We ran DFT (r2SCAN) on a Ga atom (bonded to 4 O; to 5 O without the defect; 2.69 Å from the defect) at an O vacancy holding one H (charge -1; as H on metal; the missing O was bonded to 2 In and 2 Zn; nearest metals Zn at 2.0 Å, In at 2.1 Å, In at 2.3 Å, Zn at 2.4 Å and Ga at 2.7 Å) in amorphous mixed oxide of indium, gallium and zinc in the atomic proportions 2:1:2 (remark: such values missed their lab check; a learned potential made the glass; it may ionize in a larger cell; metals trap two of the electrons, and in HSE06 such forms are almost never as stable as charge +1) and found that its C_Q(⁷¹Ga) is -25.9 MHz and its EFG tensor asymmetry is 0.53.
We ran DD-r2SCAN on substitutional C on the O site in hexagonal La2O3 (P-3m1) (energetically preferred configuration in each charge state) (remark: not checked against measurements) and found that its min eig(Pij), elastic dipole tensor, q = -2, EF − E_VBM = 0 (positive for expansion) is 9.1 eV, its second-largest principal value of the elastic dipole tensor Pij at q = -2 with the Fermi level at the valence band edge (positive sign for expansion) is 10.2 eV and its largest principal value of the elastic dipole tensor in charge state -2 with the Fermi level at the VBM (positive for lattice expansion) is 10.2 eV.
We ran harmonic transition-state theory on rev-vdW-DF2 on SiHF* → SiH* + F* on the Si-terminated C54-TiSi2(111) surface (remark: this method missed its lab check on barriers; the surface itself rearranges) and found that its base-10 logarithm of the forward reaction rate constant in s⁻¹ at 200 °C is 4.2, its base-10 logarithm of the forward reaction rate constant in s⁻¹ at 300 °C is 5.6, its base-10 logarithm of the forward reaction rate constant in s⁻¹ at 400 °C is 6.6 and its log10 of the reverse rate constant in s⁻¹ at 300 °C, per site at unit coverages is 8.2.
We ran DFT (r2SCAN) on an In atom (neighbours O at 2.01, 2.12, 2.17, 2.40 and 2.51 Å; nearest metal Zn at 3.13 Å; 2.28 Å from the defect) at an O vacancy (charge +2; the missing O was bonded to 1 In and 2 Zn; nearest metals In at 2.3 Å, Zn at 2.6 Å, Zn at 2.9 Å, Zn at 2.9 Å and Zn at 3.1 Å) in amorphous mixed oxide of indium, gallium and zinc in the atomic proportions 1:3:6 (remark: such values missed their lab check, which had only other elements; a learned potential made the glass; the sign means little, as η is near 1) and found that its indium-115 quadrupolar coupling C_Q is 284 MHz and its EFG tensor asymmetry is 0.91.
When MgPt5P (P4/mmm) (r2SCAN structure) is calculated with HSE06 + Boltzmann transport with a constant mean free path (remark: the same calculation in r2SCAN missed its lab check), the normal Hall coefficient at 295 K (low field along a, negative for n-type conduction) is 5.00 ×10⁻¹⁰ m³/C, the normal Hall coefficient at 295 K in a weak magnetic field parallel to c (negative for n-type conduction) is 1.54 ×10⁻¹⁰ m³/C and the orientationally averaged weak-field ordinary Hall coefficient at 295 K is 3.85 ×10⁻¹⁰ m³/C.
When Si–Si bond breaking by F⁻ attack on SiH2(OH)-Si(OH)3 in water (cluster model for Si) (with 3 extra explicit water molecules and 1 M etchant, via an associative route) is calculated with LC-ωPBE-D3(BJ)/SMD//B3LYP-D4 (remark: this method missed its lab check), the free energy of the pre-reaction complex with respect to the isolated reactants at 25 °C is 12.5 kJ mol⁻¹, the Gibbs free energy at 25 °C of adduct intermediate Int1 referenced to the infinitely separated reactants is 28.0 kJ mol⁻¹, the G(TS2) − G(separated reactants) for the Si–Si bond-breaking step at 25 °C is 99.5 kJ mol⁻¹, the ΔG of the second intermediate vs. separated reactants (bond broken, new group bound to the center, 25 °C) is 94.2 kJ mol⁻¹, the ΔG(separated reactants → TS3) at 25 °C with 2 H transfers in TS3 is 89.3 kJ mol⁻¹ and the product-complex free energy at 25 °C, referenced to the free reactants is -87.2 kJ mol⁻¹.
When slip by 1/2[1-11] on (110) in IrAl (Pm-3m) (under 3% compressive strain along the plane's normal, counting the work against that constant stress) is calculated with DFT (r2SCAN) (remark: not checked against measurements; the energy rises all the way to the end), the unstable stacking-fault energy, relaxed only along the normal is 1886 mJ/m² and the fractional slip displacement at the energy maximum, relaxed only along the plane normal is 1.
We ran HSE06 ΔSCF on r2SCAN+rVV10 geometries on a C atom (in C7H12HfNO; bonded to H, 2 C and Hf; one of 5 alike) of the adsorbed product of the step O-Hf(C5H5)(NMe2)2* + H2O → O-Hf(C5H5)(NMe2)(OH)* + HNMe2 (earlier: HfCp(NMe2)3 binds at O-H and loses NMe2 as HNMe2) on hydroxylated (-111) face of monoclinic-phase ZrO2 bearing 4.5 bridging OH groups per square nanometer (adsorption density 0.75 nm⁻²) (remark: its lab check passed, but had no case like this; the product may have lower forms) and found that its C 1s XPS binding energy referred to the vacuum level of the surface before adsorption and calibrated to a single measured peak is 289.63 eV.
We ran G0W0 from r2SCAN + r2SCAN relaxation energies on Al at an interstitial site in B4C (Cm) (remark: a lower state may be missing; an unsure finite-size correction; a charge may not be stable; the host's gap may be too narrow; not converged with the cell's size; not checked against measurements) and found that its (3+/2+) CTL above the VBM is 1.53 eV.
We ran LAK on r2SCAN geometries on an In atom (neighbours O at 2.08, 2.08, 2.10 and 2.24 Å; nearest metal Zn at 3.18 Å; 1.9 Å from the defect) with the most spin in its sphere at an O vacancy (charge +1; the missing O was bonded to 3 In; nearest metals In at 1.9 Å, In at 2.1 Å, In at 2.2 Å, Zn at 3.5 Å and Zn at 3.6 Å) in amorphous In-Zn oxide (In:Zn = 2:1) (remark: not checked against measurements; a learned potential made the glass; the structure isn't a minimum in HSE06; it may ionize in a larger cell; the isotropic part lacks core polarization; this form is never the stable one in HSE06) and found that its a_iso(¹¹⁵In) is 2076 MHz, its ¹¹⁵In hyperfine interaction along the principal axis of weakest coupling is 2007 MHz, its ¹¹⁵In A-tensor principal value (middle by absolute value) is 2011 MHz and its strongest principal hyperfine coupling to the indium-115 nucleus is 2211 MHz.
We ran HISS on substitutional P on the O site in alpha-quartz SiO2 (P3221) (total magnetic moment 1 μB for q = 0 and 0 μB for q = -1) (remark: this method missed its lab check) and found that its (0/-) CTL above the VBM is 5.72 eV and its (0/-) CTL below the CBM is 3.25 eV.
We ran optB88-vdW//r2SCAN+rVV10 on (cyclopentadienyl)tris(dimethylamido)hafnium adsorbed on a full inhibitor layer of butylphosphonic acid (bound by BuPO3H2 → PC4H10O3* + ½ H2; 5.4 per nm²), less one molecule per cell, on clean Cu(111) surface (surface cell area 1.48 nm²) (remark: not checked against measurements; the reference layer relaxed to a lower form) and found that its non-dissociative adsorption energy (negative if bound) is -0.75 eV.
When a Zn atom (bonded to 5 O and 1 H; to 5 O without the defect; 1.75 Å from the defect) at an O vacancy holding two H (charge 0; as two H on metals; the missing O was bonded to 1 In, 1 Ga and 1 Zn; nearest metals Zn at 2.1 Å, In at 2.1 Å, Zn at 2.7 Å, Ga at 3.0 Å and Ga at 3.1 Å) in amorphous InGaZnO4 (cooled at 3 K/ps) is calculated with LAK on r2SCAN geometries (remark: such values missed their lab check; a learned potential made the glass), the ⁶⁷Zn C_Q is -17.1 MHz.
When gaseous CrCp2 (name: bis(cyclopentadienyl)chromium) is calculated with binary-encounter-Bethe (BEB) theory on Hartree-Fock orbitals with an ωB97M-V threshold (remark: not checked against measurements; Hartree-Fock's electronic state may differ from DFT's), the Maxwellian EII rate coefficient at kT_e = 2 eV is 1.5e-15 m³/s, the Maxwellian EII rate coefficient at kT_e = 3 eV is 7.8e-15 m³/s, the Maxwellian EII rate coefficient at kT_e = 5 eV is 4e-14 m³/s and the Maxwellian EII rate coefficient at kT_e = 10 eV is 1.8e-13 m³/s.
We ran r2SCAN+rVV10 on rev-vdW-DF2 geometries on an ordered monolayer of the amine C10H6F17N (R-NH2 → RNH2*, R = 1H,1H,2H,2H-perfluorodecyl) on adsorbate-free monoclinic WO3(001) surface (remark: not checked against measurements; a small difference, which magnifies errors) and found that its differential reaction energy per molecule from 1.84 to 3.69 molecules/nm² (negative = favorable) is -2.3 eV.
We ran optB88-vdW//rev-vdW-DF2 on Al(C2H5)3Br* → Al(C2H5)3* + Br* on Al/Sc-terminated Al3Sc(111) (remark: the same calculation in rev-vdW-DF2 missed its lab check; no saddle was found on the path) and found that its barrier along the proposed path, relative to the adsorbed reactant is 0.03 eV.
When the reaction H* + H* → H2(g) (recombinative desorption) at neighbouring atoms of two dimers in one row (Ge-H and Ge-H) on otherwise clean Si0.5Ge0.5(001)-2×1 with its in-plane lattice constant fixed to that of Si (strain −2.0%) (2.36 nm² supercell) is calculated with rev-vdW-DF2//r2SCAN+rVV10 (remark: not checked against measurements; a state with two lone dangling bonds may have a lower, spin-polarized form; one random arrangement of the alloy), the reaction energy to the separated products is 0.64 eV, the ΔE(ads. products), pre-desorption reaction energy is 0.58 eV and the desorption energy of the gaseous product is 0.07 eV.
When a freestanding Hf0.5Zr0.5O2 membrane with (101) faces and 6 cation layers, derived from the tetragonal P42/nmc polymorph (indexed on a 3.6 × 3.6 × 5.2 Å cell, Hf and Zr in alternate planes, bare, doped with 2 N for O and 1 O vacancy per 45 Å² cell, dopants in the second cation layer) is calculated with LDA on r2SCAN+rVV10 geometries (remark: the same calculation in r2SCAN+rVV10 missed its lab check; the doped film is only metastable; the doped film is only metastable with the dopants in the middle), the ΔE_seg referenced to the centre of the slab (negative favours segregation) is -0.565 eV per N.
When the reaction [C5H7O2]* + Mo(MeCp)(CO)2(NO) → [C5H7O2]Mo(MeCp)(CO)(NO)* + CO (Mo(MeCp)(CO)2(NO) = dicarbonyl(methylcyclopentadienyl)(nitrosyl)molybdenum) at a full inhibitor layer of acetylacetone (enol) (bound by Hacac → C5H7O2* + ½ H2; 2.7 per nm²) on clean W(110) surface (surface cell area 1.48 nm²) is calculated with rev-vdW-DF2//r2SCAN+rVV10 (remark: not checked against measurements), the reaction energy to the adsorbed products, relative to the separated reactants is 1.25 eV.
When C at an interstitial site in fluorite CaF2 is calculated with DD-RSH-CAM (remark: a lower state may be missing; the guest may have taken a host atom's site; the host's gap may be too wide; this method missed its lab check), the (4+/2+) CTL above the VBM is 6.09 eV and the (4+/2+) CTL below the CBM is 7.25 eV.
When an inhibitor layer of 1,2-ethanedithiol (bound by ethanedithiol → C2H5S2* + ½ H2) on clean Ru(0001) surface (surface cell area 1.57 nm²) is calculated with RPBE//r2SCAN+rVV10 (remark: r2SCAN+rVV10 missed its lab check on layers' densities and losses), the coverage-dependent reaction energy per added molecule (0 to 0.6 molecules per nm²) is -2.01 eV, the coverage-dependent reaction energy per added molecule (0.6 to 1.3 molecules per nm²) is -1.71 eV, the coverage-dependent reaction energy per added molecule (1.3 to 1.9 molecules per nm²) is -1.45 eV, the coverage-dependent reaction energy per added molecule (1.9 to 2.5 molecules per nm²) is -1.45 eV, the coverage-dependent reaction energy per added molecule (2.5 to 3.2 molecules per nm²) is -0.92 eV and the coverage-dependent reaction energy per added molecule (3.2 to 3.8 molecules per nm²) is -0.18 eV.
We ran ωB97X-D3(BJ) on gaseous SiH3(vinyl) (name: vinylsilane) and found that its q_Hirshfeld(Si) is 0.31 e, its net Hirshfeld charge on each monatomic H ligand of the central Si is -0.07 e and its Hirshfeld charge of the vinyl ligand is -0.10 e.
We ran r2SCAN+rVV10//rev-vdW-DF2 on loss of one H atom from adsorbed SiH2I2 to the surface, forming SiHI2* and H*, on Si-terminated NbSi2(10-12) (remark: the same calculation in rev-vdW-DF2 missed its lab check; an adsorbate has partly split; it probably has a faster way to split; no saddle, as the path falls straight to the products; further bonds break past the saddle) and found that its barrier along the proposed path, relative to the adsorbed reactant is 0.21 eV.
When a Si vacancy with added 4 H near the interface of nitrided SiO2 on 4H-SiC(11-20) (2.2 Å into the 4H-SiC from interface 1) is calculated with TASK (remark: one site in one model; one charge is only metastable; the same calculation in HSE06 missed its lab check), the +2/+1 trap level above the valence band edge of 4H-SiC is -0.73 eV, the +2/0 trap level above the valence band edge of 4H-SiC is -0.84 eV and the +1/0 trap level above the valence band edge of 4H-SiC is -0.94 eV.